DFT results

Formula; Case; Method; Remark; Result
otherwise H-covered Si(110); reaction GeH3CH3(g) → GeH2CH3* + H* (dissociative adsorption) at two bonded surface atoms (bare Si and bare Si), 1.25 nm² cell; HSE06-D3(BJ)//r²SCAN+rVV10 with a CCSD(T) cluster correction; r2SCAN+rVV10 missed its lab check on barriers; "transition-state energy relative to the adsorbed state 0.51 eV; energy of the transition state above the separated reactants -0.01 eV; E_a,rev 2.48 eV; energetic span of the reaction path (largest rise from any state to a later one) 0.51 eV"
α-cristobalite SiO2(101) with 4.9 single silanols per nm²; reaction O-H* + RuO4 → O-RuO3(OH)*, 1.63 nm² cell; ωB97M-V//r²SCAN+rVV10; r2SCAN+rVV10 missed its lab check on barriers; "ΔE‡ (from the adsorbed state) 1.51 eV; saddle-point energy relative to the isolated reactants 1.09 eV"
(2×1)-reconstructed Si₀.₅Ge₀.₅(100) surface with each dimer atom terminated by one hydrogen atom; "etch step (*Si)GeH3 → *SiH + GeH2(g) (GeH2 leaving; once the site has reacted with 2 H2), at the Ge that starts bonded to H at 1.53, H at 1.53, H at 1.54 and Si at 2.39 Å, whose 1.53 Å bond breaks, whose 2.39 Å bond breaks, 1.22 nm² cell"; HSE06-D3(BJ)//r²SCAN+rVV10 with a CCSD(T) cluster correction; "r2SCAN+rVV10 missed its lab check on barriers; a lower path may exist; one random arrangement of the alloy; the products lie above the transition state; the saddle covers only part of the step"; "activation barrier 1.45 eV; largest forward energy span between any two states of the reaction profile, including desorption 1.99 eV"
non-crystalline Si₃N₄ with 4.3 surface NH₂ and 4.3 surface NH per square nanometer; reaction N-H* + Si3H8 → N-SiH2(SiH3)* + SiH4, 1.16 nm² cell; ωB97M-V//r²SCAN+rVV10; "r2SCAN+rVV10 missed its lab check on barriers; its edge-sharing tetrahedra may be unusually reactive; one patch of a glass that a learned potential made; other bonds change too; the saddle may be that of another motion; the slab has a lower form"; "ΔE‡ (from the adsorbed state) 1.27 eV; saddle-point energy relative to the isolated reactants 0.56 eV"
H-covered Ge(001)-2×1; "reaction Ge2H6(g) + H* → GeH3* + GeH4(g) (exchange with a surface group; the molecule's Ge atom gives one of its own H atoms to the leaving group, and takes the surface's) at a surface Ge atom, 2.56 nm² cell"; ωB97M-V//r²SCAN+rVV10; not checked against measurements; "transition-state energy relative to the adsorbed state 1.84 eV; energy of the transition state above the separated reactants 1.32 eV; barrier for the back reaction of the adsorbed products 1.91 eV; maximum uphill energy along the full pathway through desorption, from any state to any later one 1.84 eV"
hydroxylated alpha-Al₂O₃ (0001) surface with 15.3 bridging OH groups per square nanometre; "reaction O-H* + O-SiMe2(NMe2)* → (O)2SiMe2* + HNMe2 (later ligand exchange; following O-H* + SiMe2(NMe2)2 → O-SiMe2(NMe2)* + HNMe2; the grafted Si is bonded to one O of the surface), 1.37 nm² cell"; rev-vdW-DF2//r²SCAN+rVV10; r2SCAN+rVV10 missed its lab check on barriers; "reaction barrier 0.92 eV; barrier for the back reaction of the adsorbed products 0.85 eV"
clean TiN(100) surface; "reaction MoF6 → MoF5* + F* at a full inhibitor layer of butylphosphonic acid (bound by BuPO3H2 → PC4H10O3* + ½ H2; 5.6 per nm²), 1.78 nm² cell"; r²SCAN+rVV10; "not checked against measurements; from a constrained structure, not a true saddle; its electronic state is in doubt; the adsorbed precursor is ionized, so this holds only at about one per cell"; ΔE‡ (from the adsorbed state) 6.11 eV
pristine Cu(111); "reaction CH3S* → CH3* + S* at a full inhibitor layer of methanethiol (bound by MeSH → CH3S* + ½ H2; 6.1 per nm²), 1.48 nm² cell"; r²SCAN+rVV10; this method missed its lab check on layers' densities and losses; activation energy barrier 1.35 eV
pristine Mo(110); "reaction Mo(PhEt)2 → C16H19Mo* + H* (by C-H scission; Mo(PhEt)2 = bis(ethylbenzene)molybdenum) at a full inhibitor layer of 3-hexyne (bound by hexyne → C6H9* + ½ H2; 3.3 per nm²), less one molecule per cell,, 1.54 nm² cell"; rev-vdW-DF2//r²SCAN+rVV10; not checked against measurements; ΔE‡ (from the adsorbed state) 0.87 eV
amorphous HfO₂ with 6.7 F/nm²; ligand transfer F* + SiBr4 → Br* + SiFBr3, which hands Br to a top Hf atom (originally bonded to 5 F and 1 O), 1.19 nm² cell; ωB97M-V//r²SCAN+rVV10; "r2SCAN+rVV10 missed its lab check on barriers; a higher saddle may lie on the way; one patch of a glass that a learned potential made; the barrier may be largely the molecule's release from another site; the surface is metastable, as it has a lower form"; "ΔE‡ relative to the adsorbed state 0.86 eV; ΔE_TS (relative to the separated reactants) 0.03 eV; E_TS − E_products(ads) 0.99 eV; effective activation energy E_a,eff (largest uphill climb from any state to a later one, desorption included) 0.86 eV"
N-adatom 2×2 surface of GaN(0001), covered with H; reaction H(g) + H* → H2(g) (abstraction by a radical) at a surface N adatom, 1.05 nm² cell; r²SCAN+rVV10; this method missed its lab check on barriers; "transition-state energy relative to the adsorbed state 0.31 eV; energy of the transition state above the separated reactants 0.27 eV; barrier for the back reaction of the adsorbed products 0.14 eV; maximum uphill energy along the full pathway through desorption, from any state to any later one 0.31 eV"